DFT results

the reaction N2H4* → NH2NH* + H* on Rh(111) precovered with 11.9 F per nm² (1.01 nm² cell) was studied in rev-vdW-DF2 (remark: a lower path, on which other bonds change too, may exist), where its N-H distance in the transition state (breaking bond) equals 1.66 Å, its magnitude of the transition state's imaginary frequency (rigid slab) equals 1081 cm-1, its net Bader charge on the adsorbate in the transition state equals 0.46 e and its zero-point correction to the forward barrier equals -0.27 eV.
sulfur-alloyed rutile TiO2 containing 1 S in place of O per 16 formula units (stress-free, space group Fmm2, the ideal rutile cell's axes a ≤ b, single domain at 0 K and fixed strain) was studied in DFT-PBEsol (remark: the same calculation in r2SCAN+rVV10 missed its lab check; the rutile cell can't hold a distortion that may lower it; a very soft mode makes the permittivity uncertain along one axis; the cell is polar, so this may be a frozen ferroelectric's response; undoped rutile TiO2 comes out much too soft), where its lowest principal static permittivity equals 40.0, its middle principal static permittivity equals 520 and its highest principal static permittivity equals 690.
C at a subsurface interstitial site of W(100) (1.2 C atoms/nm², most stable site up to 2.15 Å deep) was studied in r²SCAN+rVV10 on rescaled rev-vdW-DF2 geometries (remark: the same calculation in rev-vdW-DF2 missed its lab check on pure metals), where its absorption energy (C taken from gaseous CH4 minus 2 H2, negative if exothermic) equals 1.95 eV and its energy relative to C on the surface equals 2.05 eV.
Within r²SCAN on HSE06 geometries, the silver interstitial (Ag_i) in hexagonal GaN (charge +2, spin 1/2, about Cs symmetry, nucleus: Ga with 4 N at 1.85 to 2.11 Å, 1 Ag at 2.35 Å and 3 Ga at 2.58 to 2.67 Å, part of the defect, 3.54 Å from the atom with the most spin) is found to have a quadrupole coupling eQVzz/h of ⁶⁹Ga of -39.8 MHz and a net spin on the atom (in its Voronoi cell) of 0.001 electrons.
An O atom (neighbours Ga at 1.80 Å (which has 4 O), In at 2.14 Å (6 O), In at 2.14 Å (6 O)) in amorphous oxide with a metal composition of In:Ga:Zn = 2:3:1 (defect-free, quenched sample 6) was studied in LAK ΔSCF on r²SCAN geometries (remark: not checked against measurements; a learned potential made the glass), where its core-level O 1s binding-energy shift (relative to its element's mean in the defect-free film) equals -0.24 eV.
Within DD-r²SCAN, a zirconium–lanthanum defect pair (Zr_Hf–La_Hf) in baddeleyite-type HfO2 (net spin 1 μB at charge 0 and 0 μB at charge -1) (remark: the host also self-traps holes; such values missed their lab check) is found to have a vertical photoionization energy (hole release from charge 0) of 2.83 eV.
An added Zn atom in B2 Ti1 (space group #191) (having taken the site of one B, which it pushed off) was studied in DFT-r2SCAN, where its Bader charge of Zn equals -0.34 e, its magnetic moment of Zn equals 0 μB, its relaxation volume equals 19.1 Å³, its shortest Zn-B distance equals 1.92 Å and its shortest Zn-Ti distance equals 2.43 Å.
initially bare Si(111), with adatoms and rest atoms (2×2), after adsorbing 0.7 HF per nm² (1.53 nm² cell) was studied in r²SCAN+rVV10 (remark: a rebuilt layer, which a real surface needn't reach; from a provisional projection), where its mean H-Si ICOHP (added H bonded to 1 Si) equals -5.96 eV and its mean H-Si bond order ICOBI (added H bonded to 1 Si) equals 0.94.
Within DFT-PBEsol, the band of the Ru-F stretch of F bonded to Ru and W (mixed with the skeletal bend at W bonded to five F and three Ru; one mode per cell) at the reacting site before the step WF5* → WF4* + F* (earlier: WF6 dissociates at its bond to F) on pristine Ru(0001) slab (1.0 nm² cell) is found to have a mean length of the stretching bonds of 2.230 Å.
Within DFT-PBEsol, Al:Hf0.5Zr0.5O2 in the antipolar Pbca phase, 12.5 cation% Al, with compensating V_O on 3.12% of O sites (clamped to the polar phase's (001) plane at 0% biaxial strain, in its own lowest orientation, one quasi-random Hf14Zr14Al4O62 cell) (remark: not checked against measurements; a more distorted form of the stress-free polar phase is lower) is found to have an energy relative to the polar Pca21 film of -1.5 meV per formula unit.
The etch step (*O)2SiCl2 + HCl(g) → (*O)SiCl3 + *OH (HCl breaking the Si-O back bond; once the site has reacted with 1 HCl) on SiO2(101) (α-cristobalite, 4.9 Cl/nm²) (1.63 nm² cell) was studied in RPBE//r²SCAN+rVV10 (remark: r2SCAN+rVV10 missed its lab check on barriers), where its activation barrier (from the adsorbed state) equals 1.69 eV, its transition-state energy (relative to the separated reactants) equals 2.02 eV, its reverse barrier equals 0.58 eV and its overall barrier (largest rise from any state to a later one) equals 2.02 eV.
An ordered monolayer of the carboxylic acid C9H18O2 (R-COOH → RCOO* + ½ H2, R = octyl) on bare tetragonal W2N(001), of the β-Mo2N type (3.64 molecules per nm², 2 per cell) was studied in r²SCAN+rVV10 on rev-vdW-DF2 geometries (remark: not checked against measurements; the uncoated surface has a lower, rebuilt form), where its reaction energy per molecule (from the uncoated surface and the gas, negative if favourable) equals -3.55 eV.